Simulation summary

At the rVV10 level, Be replacing Si (BeSi) (site 2 of 2) in silicon diselenide in P21/c (substituted fraction x = 1/8) shows a ΔE_sub of 0.9 eV.

According to PBEsol, Ga substituting for Zn (site 1 of 2) in Ti12AgZn3 in P4/mmm (1 in 6) has a ΔE_sub of -1.0 eV.

At the r2SCAN+D3(BJ) level, In replacing W (InW) in hexagonal tungsten carbide (substituted fraction x = 1/18) shows a ΔE_sub of 5.8 eV.

According to r2SCAN, Zr replacing Ti (ZrTi) in TiCoAs (titanium cobalt arsenide) in Pnma (substituted fraction x = 1/8) has a ΔE_sub of -0.1 eV.

At the HSE06 level, Ti replacing Sc (TiSc) (next to 3 Ga, 1 Ni, 4 Ru and 6 Sc) in Sc-Ru-Ni-Ga compound Sc4Ru2NiGa in R-3m (substituted fraction x = 1/16) (remark: doubtful: it includes the strain energy of another functional's geometry) shows a ΔE_sub of 0.1 eV.

According to PET-OMat-S (machine-learned potential), Fe substituting for Co (site 1 of 2) in Ti2IrRhCo2Al2 in P-4m2 (1 in 8) has a ΔE_sub of 0.1 eV.

At the SevenNet-l3i5 (machine-learned potential) level, Cl substituting for O (site 2 of 2) in TiSn2O6 in P42/mnm (1 in 24) shows a ΔE_sub of 3.2 eV.

According to PBEsol, S replacing Cl (SCl) in LiH2OCl in Pmma (substituted fraction x = 1/8) has a ΔE_sub of 3.2 eV.

At the r2SCAN level, Sn replacing As (SnAs) in La2AsSe in I41/amd (substituted fraction x = 1/8) shows a ΔE_sub of 2.1 eV.

At the r2SCAN level, Y substituting for Sr in SrCaAg2 in P4/mmm (1 in 8) shows a ΔE_sub of 0.0 eV.

According to r2SCAN, Ca substituting for Pd (site 3 of 3) in vysotskite (PdS) in P42/m (1 in 16) has a ΔE_sub of -2.6 eV.

At the PBEsol level, Zr replacing vanadium (Zr_{V}) (site 1 of 4) in CaV4O10 (calcium vanadium oxide) in Pm (substituted fraction x = 1/8) shows a ΔE_sub of -1.9 eV.

According to PBEsol, Ce substituting for La in LaRu4B4 in P42/n (1 in 4) has a ΔE_sub of -0.1 eV.

According to r2SCAN, Sb replacing Cu (SbCu) in Ba2CuZnO4 (barium copper zinc oxide) in P4/mmm (substituted fraction x = 1/4) (remark: doubtful) has a ΔE_sub of 1.0 eV.

At the vdW-DF-C09 level, Pt replacing Ni (PtNi) in CaNi2O5 (calcium nickel oxide) in Pmmn (substituted fraction x = 1/8) (remark: doubtful: it includes the strain energy of another functional's geometry) shows a ΔE_sub of 1.8 eV.

At the PET-MAD-S 1.6 (machine-learned potential) level, Ti replacing Zr (TiZr) in Be-Zr compound Be17Zr2 in R-3m (substituted fraction x = 1/4) shows a ΔE_sub of 0.5 eV.

At the r2SCAN level, Na replacing Ca (NaCa) in CaHf3N4 (calcium hafnium nitride) in P63/mmc (substituted fraction x = 1/6) shows a ΔE_sub of 1.1 eV.

At the SevenNet-l3i5 (machine-learned potential) level, Hf replacing Ti (HfTi) (12-fold site) in Ti4Ga2AlGe5 (titanium gallium aluminum germanide) in C2 (substituted fraction x = 1/16) shows a ΔE_sub of -0.1 eV.

According to r2SCAN+rVV10, Zr replacing Ti (ZrTi) in Hf-Ti-Ir-Zn compound HfTiIr4Zn2 in P4/mmm (substituted fraction x = 1/4) has a ΔE_sub of 0.3 eV.

According to r2SCAN+D3(BJ)-ATM, Ge replacing C (GeC) in α-diniobium carbide in Pnma (substituted fraction x = 1/8) has a ΔE_sub of 3.8 eV.

At the r2SCAN level, P substituting for Se in BaLaCuS2Se in Cmcm (1 in 6) shows a ΔE_sub of 2.1 eV.

According to r2SCAN, K substituting for Cs in Cs2ThCl6 in Fm-3m (1 in 8) has a ΔE_sub of 0.5 eV.

At the MACE-MPA-0 (machine-learned potential) level, Re replacing Si (ReSi) in zinc-blende SiGe in F-43m (substituted fraction x = 1/27) shows a ΔE_sub of 3.4 eV.

At the PBEsol level, Ge replacing Ga (GeGa) (site 2 of 2) in Zn-Ga-Al compound ZnGa4Al5 in P-1 (substituted fraction x = 1/20) shows a ΔE_sub of 0.3 eV.